Relaxed structures from a DFT study of interstitial C at the Lomer edge dislocation in C (Fd-3m)

They can include metastable forms and reference structures, such as a clean host or a free molecule. Learned potentials proposed many of the starting structures, and made any amorphous part.

The defect in the dipole's cell (C561, charge +2), relaxed in r2SCAN:
561
Lattice="12.608 -12.6352 -1.2587 12.6073 12.6352 1.2585 0 0 10.0687" pbc="T T T"
C 12.612 -11.272 0.001
C 13.985 -10.378 0.001
C 11.474 -10.335 0.001
C 12.909 -7.666 0
C 15.448 -7.686 0
C 7.972 -7.574 0
C 10.434 -7.634 -0.001
C 11.686 -6.759 -0.001
C 14.191 -6.77 -0.001
C 16.758 -6.78 0.001
C 9.221 -6.744 -0.001
C 5.485 -4.231 -0.001
C 7.963 -4.232 -0.001
C 10.396 -4.132 -0.001
C 12.859 -4.07 -0.003
C 15.407 -4.038 -0.008
C 18.046 -3.964 0.016
C 20.698 -4.007 -0.013
C 6.724 -3.433 -0.001
C 4.316 -3.303 -0.001
C 9.133 -3.304 -0.002
C 11.552 -3.186 -0.003
C 14.049 -3.145 -0.007
C 16.631 -3.085 -0.011
C 22.065 -3.098 -0.002
C 19.444 -3.042 -0.011
C 5.924 -0.848 -0.001
C 7.519 -0.848 -0.002
C 0.994 -0.47 0.001
C 3.502 -0.544 0
C 9.936 -0.541 -0.003
C 12.437 -0.461 -0.006
C 14.944 -0.404 -0.012
C 23.684 -0.424 0.001
C 21.096 -0.322 0.002
C 16.453 -2.192 1.235
C 19.71 -2.173 1.237
C 15.091 -1.324 1.242
C 17.399 -1.069 1.176
C 13.385 1.417 1.239
C 15.815 1.488 1.236
C 12.023 2.298 1.246
C 14.51 2.372 1.233
C 12.478 -12.158 1.262
C 14.067 -9.484 1.259
C 11.56 -9.444 1.259
C 12.869 -8.562 1.259
C 15.415 -8.599 1.259
C 10.399 -8.504 1.258
C 6.722 -5.903 1.257
C 9.222 -5.896 1.258
C 11.685 -5.876 1.257
C 14.191 -5.863 1.257
C 16.76 -5.852 1.259
C 19.346 -5.855 1.26
C 5.472 -5.066 1.257
C 7.976 -5.068 1.257
C 10.434 -5.003 1.257
C 12.907 -4.967 1.256
C 15.449 -4.947 1.255
C 18.055 -4.909 1.259
C 6.724 -2.625 1.258
C 4.382 -2.438 1.258
C 9.065 -2.437 1.258
C 11.456 -2.291 1.258
C 13.938 -2.25 1.257
C 22.189 -2.192 1.265
C 5.639 -1.675 1.258
C 7.807 -1.674 1.257
C 3.324 -1.431 1.259
C 10.122 -1.428 1.256
C 12.59 -1.35 1.252
C 23.57 -1.312 1.263
C 21.051 -1.219 1.27
C 5.17 1.19 1.258
C 8.263 1.194 1.257
C 2.538 1.312 1.259
C 10.882 1.33 1.252
C 22.743 1.433 1.26
C 18.214 1.654 1.266
C 20.412 1.67 1.257
C 6.718 2.076 1.258
C 3.978 2.187 1.259
C 9.45 2.196 1.255
C 16.948 2.437 1.269
C 21.675 2.436 1.255
C 19.314 2.612 1.26
C 5.431 4.906 1.26
C 8.019 4.906 1.259
C 10.603 4.956 1.256
C 13.133 4.989 1.253
C 15.611 5.014 1.255
C 18.072 5.065 1.257
C 6.729 5.845 1.26
C 9.306 5.853 1.258
C 11.861 5.876 1.256
C 14.364 5.888 1.256
C 16.828 5.898 1.256
C 19.328 5.897 1.257
C 15.661 8.505 1.257
C 10.671 8.598 1.257
C 13.202 8.568 1.258
C 14.506 9.448 1.258
C 12.013 9.488 1.259
C 18.689 -1.341 1.521
C 12.613 -11.271 2.519
C 13.985 -10.378 2.518
C 11.475 -10.335 2.519
C 12.909 -7.666 2.517
C 15.449 -7.687 2.517
C 7.972 -7.574 2.516
C 10.435 -7.634 2.517
C 11.686 -6.759 2.516
C 14.192 -6.771 2.516
C 16.758 -6.781 2.518
C 9.222 -6.745 2.516
C 5.485 -4.231 2.516
C 7.964 -4.232 2.516
C 10.398 -4.132 2.516
C 12.863 -4.072 2.516
C 15.415 -4.039 2.515
C 18.051 -3.982 2.508
C 20.701 -4.012 2.537
C 6.725 -3.433 2.516
C 4.316 -3.303 2.517
C 9.134 -3.304 2.516
C 11.556 -3.187 2.515
C 14.058 -3.149 2.514
C 16.65 -3.09 2.509
C 22.065 -3.099 2.53
C 5.923 -0.848 2.517
C 7.518 -0.847 2.516
C 0.994 -0.47 2.519
C 3.502 -0.543 2.518
C 9.94 -0.542 2.515
C 12.477 -0.47 2.513
C 15.163 -0.522 2.512
C 18.045 -0.55 2.483
C 23.685 -0.423 2.522
C 21.095 -0.317 2.529
C 5.002 0.313 2.517
C 8.428 0.32 2.516
C 2.4 0.428 2.518
C 11.002 0.465 2.514
C 22.579 0.548 2.524
C 13.399 0.636 2.511
C 15.696 0.735 2.499
C 18.561 0.835 2.521
C 20.16 0.862 2.519
C 6.72 3 2.518
C 4.043 3.091 2.518
C 9.392 3.098 2.517
C 11.962 3.178 2.515
C 14.456 3.234 2.512
C 16.899 3.307 2.515
C 21.74 3.301 2.517
C 19.319 3.424 2.516
C 5.411 3.973 2.518
C 8.031 3.975 2.518
C 10.626 4.05 2.516
C 13.163 4.104 2.515
C 15.639 4.149 2.515
C 18.081 4.228 2.515
C 20.565 4.224 2.516
C 16.831 6.743 2.516
C 9.316 6.775 2.52
C 11.87 6.779 2.518
C 14.37 6.767 2.516
C 15.622 7.636 2.516
C 8.048 7.709 2.52
C 10.625 7.69 2.519
C 13.154 7.674 2.517
C 14.6 10.34 2.518
C 12.112 10.383 2.52
C 13.467 11.278 2.518
C 19.432 -3.083 2.588
C 12.475 -12.158 3.778
C 14.068 -9.483 3.776
C 11.561 -9.443 3.777
C 12.869 -8.562 3.776
C 15.416 -8.599 3.776
C 10.4 -8.503 3.777
C 6.723 -5.903 3.774
C 9.222 -5.897 3.775
C 11.686 -5.877 3.775
C 14.191 -5.864 3.775
C 16.76 -5.854 3.776
C 19.344 -5.856 3.781
C 5.472 -5.067 3.775
C 7.976 -5.069 3.774
C 10.435 -5.004 3.774
C 12.908 -4.968 3.774
C 15.45 -4.948 3.775
C 18.05 -4.912 3.781
C 6.725 -2.625 3.775
C 4.381 -2.437 3.776
C 9.07 -2.437 3.773
C 11.473 -2.291 3.77
C 13.995 -2.255 3.768
C 16.632 -2.212 3.776
C 22.11 -2.19 3.787
C 19.391 -2.138 3.835
C 5.64 -1.675 3.775
C 7.809 -1.673 3.775
C 3.322 -1.431 3.776
C 10.13 -1.428 3.773
C 12.615 -1.349 3.773
C 15.186 -1.324 3.78
C 17.897 -1.287 3.81
C 23.542 -1.307 3.782
C 20.922 -1.199 3.793
C 5.17 1.19 3.776
C 8.264 1.194 3.776
C 2.538 1.313 3.777
C 10.884 1.329 3.777
C 13.392 1.413 3.783
C 22.746 1.436 3.78
C 15.837 1.47 3.771
C 18.223 1.646 3.774
C 20.421 1.676 3.78
C 6.718 2.076 3.777
C 3.978 2.187 3.776
C 9.45 2.197 3.777
C 12.025 2.297 3.782
C 14.518 2.366 3.786
C 16.957 2.431 3.758
C 21.68 2.44 3.779
C 19.318 2.611 3.771
C 5.431 4.905 3.777
C 8.02 4.905 3.778
C 10.603 4.956 3.778
C 13.134 4.988 3.777
C 15.612 5.013 3.775
C 18.072 5.064 3.773
C 6.729 5.844 3.778
C 9.306 5.852 3.78
C 11.861 5.876 3.778
C 14.364 5.887 3.775
C 16.829 5.897 3.774
C 19.328 5.896 3.774
C 15.661 8.505 3.776
C 10.671 8.596 3.784
C 13.202 8.568 3.778
C 14.506 9.448 3.777
C 12.013 9.488 3.78
C 12.612 -11.271 5.036
C 13.984 -10.378 5.035
C 11.473 -10.336 5.036
C 12.909 -7.666 5.034
C 15.449 -7.687 5.035
C 7.972 -7.575 5.033
C 10.434 -7.635 5.035
C 11.686 -6.76 5.034
C 14.192 -6.77 5.034
C 16.758 -6.781 5.037
C 9.222 -6.745 5.033
C 5.485 -4.231 5.033
C 7.964 -4.232 5.032
C 10.4 -4.131 5.031
C 12.868 -4.069 5.03
C 15.42 -4.037 5.032
C 18.037 -3.987 5.048
C 6.725 -3.433 5.033
C 4.315 -3.303 5.034
C 9.136 -3.304 5.032
C 11.56 -3.187 5.03
C 14.07 -3.147 5.03
C 16.669 -3.105 5.039
C 22.034 -3.094 5.045
C 5.924 -0.848 5.034
C 7.521 -0.847 5.033
C 0.991 -0.469 5.036
C 3.501 -0.543 5.035
C 9.943 -0.542 5.032
C 12.455 -0.465 5.028
C 14.998 -0.425 5.022
C 23.674 -0.423 5.039
C 17.64 -0.334 5.018
C 21.068 -0.315 5.043
C 5.002 0.313 5.035
C 8.438 0.315 5.033
C 2.398 0.428 5.035
C 11.039 0.434 5.031
C 13.565 0.488 5.023
C 22.569 0.547 5.039
C 16.073 0.557 5.01
C 18.532 0.837 5.035
C 20.136 0.842 5.035
C 6.72 3 5.036
C 4.044 3.091 5.035
C 9.393 3.097 5.037
C 11.966 3.174 5.04
C 14.466 3.224 5.039
C 16.904 3.301 5.027
C 21.742 3.302 5.036
C 19.321 3.424 5.032
C 5.411 3.972 5.036
C 8.032 3.974 5.037
C 10.629 4.047 5.038
C 13.167 4.097 5.038
C 15.644 4.143 5.031
C 18.082 4.225 5.029
C 20.566 4.224 5.032
C 16.832 6.743 5.033
C 9.316 6.774 5.043
C 11.87 6.778 5.038
C 14.37 6.766 5.035
C 15.622 7.636 5.034
C 10.623 7.688 5.041
C 13.153 7.673 5.036
C 14.595 10.341 5.035
C 12.092 10.384 5.039
C 13.46 11.279 5.037
C 20.67 -3.992 5.054
C 19.372 -3.038 5.071
C 8.047 7.706 5.054
C 12.474 -12.158 6.294
C 14.068 -9.483 6.294
C 11.56 -9.444 6.294
C 12.868 -8.563 6.293
C 15.416 -8.599 6.294
C 10.398 -8.506 6.295
C 6.722 -5.904 6.291
C 9.222 -5.897 6.291
C 11.686 -5.876 6.291
C 14.191 -5.862 6.292
C 16.758 -5.854 6.297
C 19.339 -5.852 6.3
C 5.472 -5.067 6.291
C 7.976 -5.069 6.291
C 10.435 -5.003 6.29
C 12.909 -4.966 6.29
C 15.449 -4.947 6.293
C 18.045 -4.911 6.303
C 6.724 -2.625 6.292
C 4.38 -2.437 6.292
C 9.067 -2.438 6.29
C 11.465 -2.295 6.288
C 13.976 -2.251 6.286
C 16.588 -2.188 6.288
C 22.096 -2.187 6.299
C 19.361 -2.087 6.311
C 5.639 -1.675 6.292
C 7.808 -1.675 6.291
C 3.32 -1.431 6.293
C 10.126 -1.431 6.29
C 12.598 -1.354 6.287
C 15.132 -1.305 6.284
C 23.534 -1.308 6.296
C 17.774 -1.196 6.292
C 20.901 -1.195 6.301
C 5.17 1.19 6.293
C 8.269 1.192 6.292
C 2.538 1.313 6.294
C 10.899 1.318 6.29
C 13.431 1.374 6.285
C 15.904 1.444 6.276
C 22.743 1.434 6.296
C 18.236 1.669 6.291
C 20.414 1.668 6.295
C 6.72 2.075 6.293
C 3.978 2.187 6.294
C 9.461 2.189 6.292
C 12.058 2.266 6.289
C 14.565 2.315 6.284
C 16.975 2.438 6.285
C 21.675 2.434 6.295
C 19.325 2.617 6.292
C 5.43 4.905 6.295
C 8.019 4.905 6.296
C 10.604 4.953 6.296
C 13.136 4.984 6.294
C 15.615 5.01 6.29
C 18.074 5.063 6.29
C 6.727 5.844 6.298
C 9.306 5.851 6.3
C 11.862 5.873 6.295
C 14.366 5.884 6.292
C 16.83 5.896 6.291
C 19.328 5.896 6.291
C 15.659 8.505 6.292
C 10.657 8.602 6.299
C 13.197 8.569 6.294
C 14.503 9.448 6.294
C 12.002 9.49 6.296
C 5.484 -4.231 7.55
C 7.963 -4.233 7.55
C 10.397 -4.133 7.549
C 12.863 -4.069 7.547
C 15.412 -4.033 7.549
C 6.724 -3.433 7.55
C 9.134 -3.305 7.549
C 11.555 -3.189 7.548
C 14.059 -3.146 7.546
C 16.648 -3.087 7.55
C 7.52 -0.848 7.55
C 9.941 -0.542 7.548
C 12.45 -0.465 7.545
C 14.978 -0.415 7.539
C 17.585 -0.305 7.541
C 8.439 0.313 7.55
C 11.04 0.432 7.547
C 13.568 0.485 7.542
C 16.071 0.563 7.534
C 11.976 3.161 7.547
C 14.476 3.209 7.541
C 16.908 3.308 7.545
C 13.175 4.085 7.545
C 15.646 4.14 7.546
C 18.085 4.228 7.549
C 16.832 6.743 7.549
C 14.37 6.766 7.55
C 12.612 -11.272 7.552
C 13.984 -10.378 7.552
C 11.473 -10.336 7.552
C 12.909 -7.666 7.551
C 15.448 -7.686 7.553
C 7.972 -7.574 7.552
C 10.434 -7.634 7.551
C 11.686 -6.759 7.55
C 14.191 -6.77 7.551
C 16.758 -6.78 7.555
C 9.221 -6.745 7.551
C 18.029 -3.967 7.562
C 20.667 -3.98 7.558
C 4.315 -3.303 7.55
C 22.032 -3.092 7.555
C 19.353 -3 7.567
C 5.924 -0.848 7.55
C 0.99 -0.47 7.552
C 3.501 -0.543 7.551
C 23.673 -0.423 7.553
C 21.065 -0.316 7.556
C 5.002 0.313 7.551
C 2.398 0.428 7.552
C 22.566 0.546 7.554
C 18.517 0.844 7.552
C 20.126 0.836 7.555
C 6.721 2.999 7.552
C 4.044 3.091 7.552
C 9.397 3.093 7.551
C 21.739 3.298 7.554
C 19.325 3.426 7.552
C 5.411 3.972 7.553
C 8.033 3.972 7.553
C 10.635 4.039 7.55
C 20.567 4.224 7.552
C 9.31 6.779 7.557
C 11.867 6.78 7.552
C 15.622 7.636 7.55
C 8.036 7.719 7.563
C 10.618 7.691 7.555
C 13.151 7.674 7.551
C 14.592 10.341 7.552
C 12.086 10.385 7.554
C 13.457 11.279 7.553
C 12.477 -12.158 8.811
C 14.067 -9.484 8.811
C 11.56 -9.444 8.81
C 12.868 -8.562 8.81
C 15.415 -8.599 8.811
C 10.398 -8.504 8.809
C 6.722 -5.903 8.809
C 9.222 -5.897 8.809
C 11.685 -5.876 8.808
C 14.189 -5.863 8.808
C 16.758 -5.849 8.814
C 19.343 -5.85 8.813
C 5.472 -5.067 8.809
C 7.975 -5.069 8.809
C 10.434 -5.003 8.808
C 12.906 -4.967 8.807
C 15.445 -4.947 8.807
C 18.049 -4.898 8.818
C 6.723 -2.625 8.809
C 4.381 -2.437 8.809
C 9.065 -2.438 8.808
C 11.458 -2.294 8.806
C 13.959 -2.249 8.803
C 16.558 -2.178 8.801
C 22.111 -2.189 8.811
C 19.402 -2.085 8.828
C 5.638 -1.675 8.809
C 7.807 -1.675 8.808
C 3.321 -1.431 8.81
C 10.122 -1.431 8.807
C 12.588 -1.353 8.803
C 15.105 -1.298 8.799
C 23.54 -1.308 8.811
C 17.693 -1.155 8.807
C 20.916 -1.198 8.814
C 5.17 1.19 8.81
C 8.268 1.192 8.808
C 2.538 1.313 8.811
C 10.895 1.319 8.805
C 13.421 1.379 8.801
C 22.743 1.433 8.811
C 15.874 1.468 8.788
C 18.227 1.676 8.809
C 20.406 1.658 8.815
C 6.72 2.075 8.81
C 3.978 2.187 8.811
C 9.46 2.189 8.808
C 12.054 2.267 8.804
C 14.554 2.325 8.794
C 16.965 2.445 8.804
C 21.672 2.428 8.815
C 19.322 2.615 8.814
C 5.43 4.906 8.812
C 8.019 4.905 8.811
C 10.604 4.953 8.806
C 13.136 4.985 8.802
C 15.614 5.011 8.805
C 18.073 5.063 8.809
C 6.727 5.846 8.814
C 9.307 5.85 8.81
C 11.862 5.873 8.806
C 14.365 5.885 8.806
C 16.829 5.896 8.807
C 19.328 5.896 8.809
C 15.659 8.505 8.809
C 10.656 8.602 8.811
C 13.196 8.569 8.81
C 14.502 9.448 8.81
C 12.002 9.49 8.811
C 17.426 -0.211 10.019
C 16.016 0.599 10.035
C 14.459 3.23 10.05
C 5.002 0.312 10.068
C 8.436 0.314 10.067
C 2.399 0.428 10.069
C 11.033 0.435 10.064
C 13.548 0.492 10.062
C 22.577 0.546 10.07
C 18.477 0.849 10.072
C 20.128 0.817 10.083
C 6.72 3 10.068
C 4.043 3.091 10.069
C 9.392 3.097 10.065
C 11.964 3.174 10.057
C 16.9 3.305 10.068
C 21.74 3.3 10.068
C 19.319 3.424 10.071
C 5.411 3.972 10.07
C 8.032 3.973 10.068
C 10.629 4.046 10.063
C 13.165 4.099 10.057
C 15.641 4.146 10.064
C 18.08 4.227 10.069
C 20.565 4.224 10.07
C 16.831 6.743 10.066
C 9.315 6.775 10.065
C 11.869 6.778 10.065
C 14.37 6.766 10.066
C 15.622 7.636 10.067
C 8.048 7.712 10.066
C 10.623 7.688 10.067
C 13.153 7.673 10.067
C 14.594 10.341 10.068
C 12.092 10.384 10.069
C 13.459 11.278 10.069
